| crystal | space group | theory | calculated energy band gap [eV] |
|---|---|---|---|
| trigonal CeZr6Sn16TcO48 | P-31m | DFT-HSE06 | 2.82 |
| Ba3Ca4H12BrCl | P-6 | DFT-HSE06 | 3.84 |
| Cs2WNBr5 | I4mm | DFT-HSE06 | 2.06 |
| tetragonal RhIrP | P4_2/mmc | DFT-r2SCAN | 0.00 |
| tetragonal LiCuZnGeS4 | I-4 | DFT-HSE06 | 2.92 |
| tetragonal Li2Ba2Mg2Al2GeSiN8 | P-4 | DD-r2SCANH with spin-orbit coupling | 4.18 |
| monoclinic LaMgSiO4F | C2/c | DFT-HSE06 | 7.17 |
| wurtzite-stannite Cu2CdSiSe4 | - | an optimally tuned hybrid with spin-orbit coupling | 1.73 |